Computed values

ωB97M-V/SMD//B3LYP-D4 with 12 explicit outer waters run on aqueous [CrO2Cl2(H2O)2], octahedral, singlet finished: total intrinsic atomic orbital charge on the outer waters = 0.16 e